First-principles data

NiZrSnS3 (P2_1/m, No. 11) was studied in r²SCAN+rVV10, where its monolayer electron affinity equals 4.19 eV, its layer height h from lowest to highest nucleus equals 4.78 Å, its d_interlayer (bulk) equals 6.62 Å and its nearest atom-pair distance across the interlayer gap equals 3.38 Å. AuInSe2 (P-42_1m, No. 113) was studied in r²SCAN+rVV10, where its monolayer electron affinity equals 3.82 eV, its layer height h from lowest to highest nucleus equals 3.65 Å, its layer strain upon isolation from the bulk equals -0.2 %, its d_interlayer (bulk) equals 6.34 Å and its nearest atom-pair distance across the interlayer gap equals 3.26 Å. CaSnS2 (P2_1/m, No. 11) was studied in r²SCAN+rVV10, where its monolayer electron affinity equals 3.21 eV, its layer height h from lowest to highest nucleus equals 8.43 Å, its d_interlayer (bulk) equals 11.37 Å and its nearest atom-pair distance across the interlayer gap equals 3.17 Å. SbSe2 (C2/m, No. 12) was studied in r²SCAN+rVV10, where its monolayer electron affinity equals 3.91 eV, its layer height h from lowest to highest nucleus equals 3.17 Å, its d_interlayer (bulk) equals 5.25 Å and its nearest atom-pair distance across the interlayer gap equals 3.30 Å. YbRe2O8 (P-3m1, No. 164) was studied in r²SCAN+rVV10, where its monolayer electron affinity equals 4.65 eV, its layer height h from lowest to highest nucleus equals 7.08 Å, its layer strain upon isolation from the bulk equals -2.1 %, its d_interlayer (bulk) equals 4.91 Å and its nearest atom-pair distance across the interlayer gap equals 3.14 Å. Within r²SCAN+rVV10, ZrS2 (R-3m, No. 166) is found to have a monolayer electron affinity of 5.27 eV, a layer height h from lowest to highest nucleus of 2.88 Å, a layer strain upon isolation from the bulk of 0.0 %, a d_interlayer (bulk) of 5.93 Å and a nearest atom-pair distance across the interlayer gap of 3.66 Å. HfS2Br2 (P-1, No. 2) was studied in r²SCAN+rVV10, where its monolayer electron affinity equals 4.22 eV, its layer height h from lowest to highest nucleus equals 3.97 Å, its layer strain upon isolation from the bulk equals 0.0 %, its d_interlayer (bulk) equals 6.46 Å and its nearest atom-pair distance across the interlayer gap equals 3.61 Å. Within r²SCAN+rVV10, CaPb3Br8 (R-3m, No. 166) is found to have a monolayer electron affinity of 3.76 eV, a layer height h from lowest to highest nucleus of 3.40 Å, a layer strain upon isolation from the bulk of -0.8 %, a d_interlayer (bulk) of 6.21 Å and a nearest atom-pair distance across the interlayer gap of 3.83 Å.